Calculated properties

At the r2SCAN+rVV10 level, R32 Ni3S2(10-11) on Fm-3m CaTe(100) (remark: this method failed a lab check: work of separation) shows a work of separation of 0.627 J/m². According to r2SCAN+rVV10 with HSE06 band edges, Cmc21 Zn2PN3(100) on Cmc21 Si2N2O(110) has a valence-band edge of Zn₂PN₃ above that of Si₂N₂O of 0.681 eV and a conduction-band edge of Zn₂PN₃ above that of Si₂N₂O of -1.76 eV. According to r2SCAN+rVV10, titanium trisulfide (TiS₃) (No. 11) has a bulk modulus of 44 GPa. At the r2SCAN+rVV10 level, a film of cubic LaMg₂(111) on rhombohedral LaAlO₃(0001) (remark: this method failed a lab check: work of separation) shows a work of separation of 1.41 J/m².